At the HSE06 level, monoclinic HK2NbO4 (space group #9) shows a calculated electronic band gap of 3.38 eV. According to r²SCAN+rVV10, RbNaPbO3 (space group C2/c) has a calculated electronic band gap of 1.59 eV. According to HSE06, ScGaN2 (space group Pmc21) has a calculated electronic band gap of 3.67 eV. According to HSE06, cubic F6K2Ni (space group #225) has a calculated electronic band gap of 4.74 eV.